DFT results

compound; space group; system; functional; result
germanium; P43212; substitutional P atom (site 1 of 2), sublattice concentration 1/24; DFT (PBE); "lattice constant a 6.035 Å; lattice constant c 7.036 Å; mean distance from the doped site to its 4 nearest neighbours 2.467 Å; change in volume per atom -0.438 %"
potassium molybdenum selenide KMo3Se3; P63/m; neutral Mo-site vacancy, 28-atom supercell; r2SCAN meta-GGA; "mean outward shift of the defect site's first shell of neighbours -0.032 Å; largest shift of a host atom 0.298 Å"